Calculated properties

At the LC-ωPBE-D3(BJ)/SMD//B3LYP-D4 level, the aqueous cleavage of the Ge-Si bond of GeH2(SiH3)-SiH3 (a cluster model of SiGe) by F⁻ (4 further explicit waters, etchant at 1 mol/L, direct path with no adduct) (remark: this method missed its lab check; ωB97M-V's barriers for Ge and SiGe are far above those from measured etch rates) shows a Gibbs energy barrier at 25 °C (largest rise from the reactants or any minimum reached first) of 183.6 kJ/mol and a log10 of the Eyring rate per bond in s⁻¹ (25 °C, 1 mol/L of etchant) of -19.4.
According to HSE06 on r²SCAN geometries, an O atom (bonded to 1 In and 2 Ga; to 2 In and 2 Ga without the defect; 2.50 Å from the defect) at an O vacancy holding one H (charge -1; as H on metal; the missing O was bonded to 2 In and 1 Ga; nearest metals Ga at 1.5 Å, In at 2.0 Å, In at 2.6 Å, In at 3.2 Å and Ga at 3.2 Å) in amorphous indium gallium oxide with an atomic In:Ga ratio of 2:1 (remark: such values missed their lab check; a learned potential made the glass; it may ionize in a larger cell; metals trap two of the electrons, and in HSE06 such forms are almost never as stable as charge +1; the sign means little, as η is near 1) has a quadrupole coupling C_Q of ¹⁷O of 4.12 MHz.
According to DD-PBE0 on HSE06 geometries, the C$_\text{O}$-C$_\text{O}$ associate in ferroelectric orthorhombic HfO$_2$ (charge +1, spin 1/2, on the O site with 4 Hf at a mean 2.18 Å and the O site with 4 Hf at a mean 2.18 Å, about C1 symmetry, nucleus: O with 4 Hf at 2.12 to 2.26 Å, 2.82 Å from the atom with the most spin) (remark: the electron may be partly the host's own) has an isotropic ¹⁷O hyperfine coupling a of -6.55 MHz, an axial ¹⁷O hyperfine coupling b (A∥ = a + 2b) of -2.32 MHz, a quadrupole coupling eQVzz/h of ¹⁷O of -1.57 MHz and a net spin on the atom (in its Voronoi cell) of 0.018 electrons.
At the HSE level, oxygen vacancy near the SiO$_2$/Si(111) interface (d = 3.3 Å into a-SiO$_2$ from interface 1, 2 Si nearest neighbors, E$_F$ − E$_V$(Si) = 0, O$_2$-molecule chemical potential) (remark: one site in one model; not checked against measurements) shows a formation energy (charge 0) of 4.90 eV.
At the B3LYP-D4/C-PCM level, the second transition state (TS2) of Cd–Te bond oxidation by H$_2$O$_2$ in water, Cd(OH)(H$_2$O)$_2$–TeH CdTe model cluster (3 further explicit waters, etchant at 1 mol/L, multistep oxidation; at this point: H transfer) shows a Cd-Te distance (bond to the leaving group) of 2.818 Å and a magnitude of the imaginary frequency of 709 cm-1.
At the r²SCAN-D4//ωB97X-D3(BJ) level, the oxidative addition Mo(CO)5(g) + H2S(g) → MoH(SH)(CO)5(g) (remark: the same calculation in ωB97M-V missed its lab check on activation energies) shows an activation enthalpy at 298 K (from separated reactants, singlet path) of -2.5 kJ/mol.
At the optB88-vdW//rev-vdW-DF2 level, Cu(dmap)2 adsorbed on Al-terminated θ-CuAl2(001) precovered with 2.7 CH3CH(CH2)CH3 per nm² (1.83 nm² cell, dmap: 1-dimethylamino-2-propoxide) (remark: the same calculation in rev-vdW-DF2 missed its lab check on clean surfaces; the surface itself rearranges; the layer rearranges into a higher form than its reference, and a lower one may exist; the search may have missed a lower arrangement of the layer) shows an adsorption energy (negative if bound) of -4.55 eV.
At the HSE06-D3(BJ) level, the band of the O-H stretch of hydrogen-bonded OH bonded to Hf and Si (one mode per cell) at the reacting site before the step O-HfBr3* + NH3 → O-HfBr2(NH2)* + HBr (earlier: HfBr4 binds at O-H and loses Br as HBr) on α-cristobalite SiO2(101) with 4.9 single silanols per nm² (1.6 nm² cell) (remark: not checked against measurements) shows an infrared intensity (per cell, field normal to the surface) of 0.0 km/mol.
According to RPBE on rescaled r²SCAN geometries, mode I cleavage on (10$\bar{1}$0) in IrAl$_3$ [P6$_3$/mmc] (Na$_3$As-type lattice, cleavage through an atomic plane with its atoms partitioned between the two sides, both faces ending in Al) (remark: not checked against measurements) has a relaxed work of separation (both faces together, in the 1×1 cell) of 2.13 J/m².
At the HSE level, the point defect Bi$_\text{Ga}$ in ZB GaAs (lowest-energy configuration for each charge state) shows a change in formation energy at a hydrostatic volume change of -1.5% (charge 0) of 161 meV, a change in formation energy at a hydrostatic volume change of +1.5% (charge 0) of -157 meV, a change in formation energy at -2% biaxial strain in the (001) plane (charge 0) of 230 meV, a change in formation energy at +2% biaxial strain in the (001) plane (charge 0) of -254 meV, a change in formation energy at -1% strain under uniaxial stress along [110] (charge 0) of 54 meV and a change in formation energy at +1% strain under uniaxial stress along [110] (charge 0) of -66 meV.
According to rev-vdW-DF2, Ni(CH$_2$CHCH$_2$)(CH$_2$CCH$_2$) adsorbed at 8.6 SiCl nm⁻² precoverage on the Ni-terminated δ-Ni$_2$Si(100) surface (axes b<a<c) (1.05 nm² of surface per periodic cell) (remark: the surface itself rearranges; the layer rearranges into a lower form than its reference; an adsorbed state may be short-lived) has a longest Ni-C bond length within the adsorbate of 2.18 Å and a longest C-C bond length within the adsorbate of 1.43 Å.
At the r²SCAN on r²SCAN+rVV10 geometries level, a surface Si atom (bonded to 4 Si, and to Cu of the adsorbate; 1.1 Å below the adsorbate-free surface's top heavy atom) beside the adsorbed product of the step Si-H* + Cu(dmap)2 → Si-Cu(dmap)* + Hdmap (dmap = 1-dimethylamino-2-propoxo) on (2×1)-reconstructed Si(100) surface with each dimer atom capped by one H (adsorption density 0.85 nm⁻²) (remark: the product may have lower forms) shows a Bader charge of Si (ground state) of -0.01 e and a Bader charge of Si (with the core hole, counting its charge) of -1.32 e.
According to PBE0-D3(BJ)/SMD//B3LYP-D4, the aqueous oxidation of the Ge-Ge bond of Ge(OH)2-Ge on an edge of a ten-atom cage cut from germanium and capped with H, as on a (100) face (a cluster model of germanium) by HO2⁻ (3 additional explicit water molecules, 1 M etchant, stepwise oxidation) (remark: this method missed its lab check) has a Gibbs energy of the reactant complex relative to the separated reactants (25 °C) of -2.0 kJ/mol, a Gibbs energy of the first transition state relative to the separated reactants (Ge-O forms, 25 °C) of 40.1 kJ/mol, a Gibbs energy of the intermediate relative to the separated reactants (adduct, 25 °C) of 19.9 kJ/mol, a Gibbs energy of the second transition state relative to the separated reactants (Ge-O forms, Ge-Ge breaks, O-O breaks and H transfer, 25 °C) of 54.3 kJ/mol and a Gibbs energy of the product complex relative to the separated reactants (25 °C) of -343.1 kJ/mol.
At the r²SCAN level, an O atom (bonded to 3 In and 1 Zn; 3.96 Å from the defect) at interstitial H (charge +1; as a hydroxyl; nearest metals Ga at 2.6 Å, In at 2.7 Å, In at 2.7 Å, Ga at 3.0 Å and Zn at 3.4 Å) in amorphous InGaZnO$_4$ (a-InGaZnO$_4$) (remark: not checked against measurements; a learned potential made the glass; includes a lasting rearrangement of the glass; without the cell's charged background, about 0.2 eV higher per unit of positive charge; with the core hole its sign may differ) shows an initial-state O 1s binding-energy shift (relative to its element's mean in the defect-free film) of -0.15 eV and an initial-state O 1s binding-energy shift (relative to the same atom without the defect) of -0.03 eV.
According to r²SCAN+rVV10, a neutral O atom on P's site in H-covered GaP(001)-2×2 (one H on each dimer, 1.18 nm² cell) has a mean length of the O atom's bonds to the host (in the ninth atomic layer) of 1.98 Å.
At the HSE06 ΔSCF on r²SCAN+rVV10 geometries level, an N atom (bonded to 2 C and Zr, and to Zr of the surface; one of 3 alike) of intact adsorbed ZrCp(NMe2)3 on clean ($\bar{1}$11) face of ZrO$_2$ in the monoclinic phase (adsorption density 0.75 nm⁻²) (remark: not checked against measurements) shows a core-level N 1s binding-energy shift (relative to N bonded to 2 C and Zr in gaseous ZrCp(NMe2)3, a mean over 3 such atoms) of 0.56 eV.
According to harmonic transition-state theory on r²SCAN+rVV10//rev-vdW-DF2, NH$_2$N(a) → NH$_2$(a) + N(a) on the Ir(100) facet (remark: the same calculation in rev-vdW-DF2 missed its lab check on barriers) has a log10 of the forward rate constant in s⁻¹ (200 °C) of 6.2, a log10 of the forward rate constant in s⁻¹ (300 °C) of 7.3, a log10 of the forward rate constant in s⁻¹ (400 °C) of 8.0 and a log10 of the backward rate constant in s⁻¹ (300 °C, per site at unit coverages) of -4.0.
According to optB86b-vdW on r²SCAN geometries, the point defect Si$_\text{i}$ in TiTaN$_2$ [I4$_1$/amd] (chemically ordered alloy) (remark: not checked against measurements; it pushes an atom of N off its site) has a solution energy (against bulk Si) of 8.26 eV.
According to HSE06 on r²SCAN geometries, an O atom (bonded to 1 Ga and 3 Zn; 2.46 Å from the defect) at an O vacancy (charge 0; the missing O was bonded to 1 Ga and 2 Zn; nearest metals Ga at 1.5 Å, Zn at 1.5 Å, Zn at 1.9 Å, Ga at 3.0 Å and Zn at 3.3 Å) in amorphous gallium zinc oxide with an atomic Ga:Zn ratio of 1:2 (remark: such values missed their lab check; a learned potential made the glass) has a quadrupole coupling C_Q of ¹⁷O of -3.12 MHz.
At the PBEsol on r²SCAN geometries level, interstitial Ni in amorphous InGaZnO$_4$ (+2 charge state, Fermi level at the middle of the gap, averaged over supercells using the most stable site in each) (remark: not checked against measurements; a learned potential made the glass) shows a solution energy (against bulk Ni) of -0.71 eV and a solution energy (against a free Ni atom) of -6.17 eV.
At the DD-RSH-CAM level, the point defect Li$_\text{i}$ in rhombohedral BaTiO$_3$ (remark: a lower state may be missing; not converged with the cell's size; this method missed its lab check on levels) shows a zero phonon line (hole capture at charge 0) of 4.01 eV, a relaxation energy (hole capture at charge 0) of 1.22 eV, a mean phonon energy (hole capture at charge 0) of 80 meV, a lower bound on the Huang Rhys factor (hole capture at charge 0) of 15.2, a classical barrier to nonradiative capture (hole capture at charge 0) of 1.59 eV and an emission peak if radiative (hole capture at charge 0) of 2.79 eV.
At the HSE level, the Zr$_\text{Al}$-H$_\text{i}$ associate in wurtzite AlN (q = -1, S = 1/2, approximate Cs symmetry) shows a net spin on all the Al atoms of 0.18 electrons, a net spin on all the H atoms of 0.07 electrons, a net spin on all the N atoms of 0.23 electrons and a net spin on all the Zr atoms of 0.52 electrons.
According to RPBE on r²SCAN geometries, vacancy-mediated Os diffusion in Al$_3$Sc [Pm$\bar{3}$m] (Al-site species + V_Al pair, chemical-potential range cut off by elemental precipitation or spontaneous vacancies, stability against other compounds not imposed) (remark: the same calculation in r2SCAN missed its lab check; diffusion in real samples may be far faster) has an activation energy of diffusion with equilibrium vacancies (Al-rich) of 3.45 eV and an activation energy of diffusion with equilibrium vacancies (Sc-rich) of 2.87 eV.
According to PW6B95-D3(BJ)//ωB97X-D3(BJ), the product complex of the gas-phase ligand exchange RhF6 + SiCl4 → RhClF5 + SiCl3F (quartet) (remark: not checked against measurements) has an enthalpy at 298 K relative to the separated reactants of -139.3 kJ/mol.